First-principles data

rhombohedral Ra$_{4}$As$_{3}$PH$_{4}$ in R3m by DFT-PBEsol → polycrystalline shear wave velocity 1.622 km s⁻¹, Θ$_{D}$ (elastic) 179.4 K
tetragonal Cs$_{2}$TeICl$_{5}$ in I4mm by DFT-PBEsol → polycrystalline shear wave velocity 1.252 km s⁻¹, Θ$_{D}$ (elastic) 127.8 K
Sr2Ca2MgCdAs2Sb2 in Cm by PET-OMat-S (machine-learned potential) → polycrystalline shear wave velocity 2.263 km s⁻¹, Θ$_{D}$ (elastic) 240.7 K
tetragonal Hf$_{3}$TiMo$_{2}$Pt$_{2}$ in I4mm by MACE-MPA-0 (machine-learned potential) → polycrystalline shear wave velocity 2.024 km s⁻¹, Θ$_{D}$ (elastic) 260.2 K
SrIrRhO6 in P312 by DFT-PBEsol → polycrystalline shear wave velocity 2.389 km s⁻¹, Θ$_{D}$ (elastic) 334.1 K
InSbS in P21/m by DFT-PBEsol → polycrystalline shear wave velocity 1.842 km s⁻¹, Θ$_{D}$ (elastic) 204.0 K
monoclinic CsAuTe$_{2}$Se in C2/c by PET-OMat-S (machine-learned potential) → polycrystalline shear wave velocity 0.871 km s⁻¹, Θ$_{D}$ (elastic) 84.83 K
orthorhombic Ag$_{2}$ZnGa in Cmmm by DFT-PBEsol → polycrystalline shear wave velocity 1.376 km s⁻¹, Θ$_{D}$ (elastic) 185.3 K
tetragonal FeCo$_{2}$In$_{4}$ in I4/mmm by DFT-PBEsol (remark: doubtful) → polycrystalline shear wave velocity 2.613 km s⁻¹, Θ$_{D}$ (elastic) 339.0 K
monoclinic BaPb$_{2}$O$_{3}$ in C2/c by DFT-PBEsol → polycrystalline shear wave velocity 1.484 km s⁻¹, Θ$_{D}$ (elastic) 178.8 K
trigonal Fe$_{5}$Ge in P-3m1 by DFT-PBEsol → polycrystalline shear wave velocity 2.983 km s⁻¹, Θ$_{D}$ (elastic) 446.4 K
trigonal Tl$_{6}$AsPO$_{8}$ in P3 by MACE-MPA-0 (machine-learned potential) → polycrystalline shear wave velocity 0.906 km s⁻¹, Θ$_{D}$ (elastic) 104.3 K
monoclinic In$_{2}$Ga$_{2}$S$_{2}$TeSe in Pm by PET-MAD-S 1.6 (machine-learned potential) (remark: doubtful: it relaxed to a cell whose proportions differ from the given one's by over 8%) → polycrystalline shear wave velocity 1.862 km s⁻¹, Θ$_{D}$ (elastic) 204.4 K
tetragonal Ni$_{7}$Al in I4/mmm by DFT-PBEsol → polycrystalline shear wave velocity 3.430 km s⁻¹, Θ$_{D}$ (elastic) 518.9 K
monoclinic LiAgAl$_{2}$Te$_{3}$Se in Cm by PET-OMat-S (machine-learned potential) → polycrystalline shear wave velocity 1.846 km s⁻¹, Θ$_{D}$ (elastic) 200.2 K
triclinic AlPOTe$_{3}$ in P1 by DFT-PBEsol → polycrystalline shear wave velocity 1.593 km s⁻¹, Θ$_{D}$ (elastic) 173.2 K
orthorhombic Sn$_{2}$GeSiO$_{8}$ in Cmm2 by DFT-PBEsol → polycrystalline shear wave velocity 4.320 km s⁻¹, Θ$_{D}$ (elastic) 657.6 K
monoclinic Cu$_{4}$SiGeS$_{4}$Te$_{2}$ in Cm by DFT-PBEsol → polycrystalline shear wave velocity 2.541 km s⁻¹, Θ$_{D}$ (elastic) 312.0 K
tetragonal Ga$_{3}$Al$_{4}$Sb$_{7}$ in I-4m2 by DFT-PBEsol → polycrystalline shear wave velocity 2.500 km s⁻¹, Θ$_{D}$ (elastic) 269.6 K
tetragonal Pd$_{2}$Ni$_{4}$ZnCd$_{5}$ in I4/mmm by SevenNet-0 (machine-learned potential) → polycrystalline shear wave velocity 1.638 km s⁻¹, Θ$_{D}$ (elastic) 221.8 K
triclinic HgAl$_{2}$SeTe$_{3}$ in P1 by DFT-PBEsol → polycrystalline shear wave velocity 1.772 km s⁻¹, Θ$_{D}$ (elastic) 188.5 K
Lu3ScTi2Co6 in Cm by MACE-MPA-0 (machine-learned potential) → polycrystalline shear wave velocity 2.258 km s⁻¹, Θ$_{D}$ (elastic) 300.4 K
monoclinic Lu$_{3}$ScC$_{2}$F$_{4}$ in Cm by HSE06+D3(BJ) → polycrystalline shear wave velocity 2.321 km s⁻¹, Θ$_{D}$ (elastic) 316.7 K
orthorhombic molybdenum diarsenide (MoAs$_{2}$) in Cmc2$_{1}$ by DFT (r2SCAN) → polycrystalline shear wave velocity 3.661 km s⁻¹, Θ$_{D}$ (elastic) 467.9 K